First-principles data

At the r2SCAN on r2SCAN+rVV10 geometries level, the 2H polytype of WS₂ (P63/mmc) with tellurium replacing 6.25% of the sulfur (2.3×10²¹ dopant atoms per cm³) (bulk layered crystal, periodic array of neutral dopants, at the undoped r2SCAN+rVV10 lattice, no spin-orbit coupling) (remark: not checked against measurements) shows an energy of the conduction valley at 0.25 along K→H above the CBM, undoped host of 0.168 eV and a Δ energy of the conduction valley 0.25 of the way from K to H above the CBM, doped vs. undoped of 0.157 eV.
At the HSE06 on r2SCAN+rVV10 geometries level, 2H-WSe2 (P63/mmc) with F on 6.25% of the Se sites (2.0×10²¹ cm⁻³) (bulk layered crystal, periodic array of neutral dopants, at the undoped r2SCAN+rVV10 lattice, site symmetry m, no spin-orbit coupling) (remark: not checked against measurements; another form is close in energy, and other methods may prefer it) shows an energy of the conduction valley at 0.25 along K→H above the CBM, undoped host of 0.260 eV, a Δ energy of the conduction valley 0.25 of the way from K to H above the CBM, doped vs. undoped of -0.006 eV, a K valley depth below the valence band maximum (undoped host) of 0.192 eV and a doped-minus-undoped depth of the valence valley at K below the valence band edge of 0.002 eV.